Calculated properties

At the BSE on r2SCAN level, Sc2Si2O7 (P21/c) shows a linear dichroism of the O K edge of 1.108 Mb and a depth of the O K edge's first peak under the conduction band by the Bethe-Salpeter equation of 2.0 eV.

According to BSE on r2SCAN, BaAl$_{2}$Sb$_{2}$O$_{7}$ (R32) has a linear dichroism of the O K edge of 1.73 Mb and a depth of the O K edge's first peak under the conduction band by the Bethe-Salpeter equation of 1.7 eV.

At the BSE on r2SCAN level, BST50 (BaSrTi$_{2}$O$_{6}$) (I4mm) shows a linear dichroism of the O K edge of 1.25 Mb and a depth of the O K edge's first peak under the conduction band by the Bethe-Salpeter equation of 0.2 eV.

According to BSE on r2SCAN, monoclinic dinitrogen tetroxide (P2$_{1}$/c) has a linear dichroism of the O K edge of 6.61 Mb and a depth of the O K edge's first peak under the conduction band by the Bethe-Salpeter equation of 5.4 eV.

At the BSE on r2SCAN level, La2O2Te (P-3m1) shows a linear dichroism of the O K edge of 1.42 Mb and a depth of the O K edge's first peak under the conduction band by the Bethe-Salpeter equation of 0.5 eV.

According to BSE on r2SCAN, La2Ti2O7 (Cmc21) has a linear dichroism of the O K edge of 1.95 Mb and a depth of the O K edge's first peak under the conduction band by the Bethe-Salpeter equation of 0.7 eV.

At the BSE on r2SCAN level, Ca3V2O8 (C2/m) shows a linear dichroism of the O K edge of 2.77 Mb and a depth of the O K edge's first peak under the conduction band by the Bethe-Salpeter equation of 2.8 eV.

At the BSE on r2SCAN level, silver vanadium phosphorus oxide (Ag$_{2}$VO$_{2}$(PO$_{4}$)) (C2/m) shows a linear dichroism of the O K edge of 1.53 Mb and a depth of the O K edge's first peak under the conduction band by the Bethe-Salpeter equation of 1.3 eV.

According to BSE on r2SCAN, Sr3Sc4O9 (R3) has a linear dichroism of the O K edge of 0.74 Mb and a depth of the O K edge's first peak under the conduction band by the Bethe-Salpeter equation of -0.2 eV.

At the BSE on r2SCAN level, Y$_{2}$HfO$_{5}$ (Cmcm) shows a linear dichroism of the O K edge of 4.98 Mb and a depth of the O K edge's first peak under the conduction band by the Bethe-Salpeter equation of 0.5 eV.

At the BSE on r2SCAN level, orthorhombic yttrium indium oxide shows a linear dichroism of the O K edge of 2.03 Mb and a depth of the O K edge's first peak under the conduction band by the Bethe-Salpeter equation of -1.2 eV.

According to BSE on r2SCAN, indium niobate (InNbO$_{4}$) (P2/c) has a linear dichroism of the O K edge of 2.64 Mb and a depth of the O K edge's first peak under the conduction band by the Bethe-Salpeter equation of 1.5 eV.

According to BSE on r2SCAN, scheelite holmium arsenate has a linear dichroism of the O K edge of 1.18 Mb and a depth of the O K edge's first peak under the conduction band by the Bethe-Salpeter equation of 2.2 eV.

According to BSE on r2SCAN, zircon-type ScVO4 (I41/amd) has a linear dichroism of the O K edge of 1.44 Mb and a depth of the O K edge's first peak under the conduction band by the Bethe-Salpeter equation of 1.7 eV.

According to BSE on r2SCAN, Ag2CrO4 (Pnma) has a linear dichroism of the O K edge of 1.876 Mb and a depth of the O K edge's first peak under the conduction band by the Bethe-Salpeter equation of 1.5 eV.

At the BSE on r2SCAN level, ZnHPO$_{4}$·H$_{2}$O (P$\bar{1}$) shows a linear dichroism of the O K edge of 2.08 Mb and a depth of the O K edge's first peak under the conduction band by the Bethe-Salpeter equation of -1.5 eV.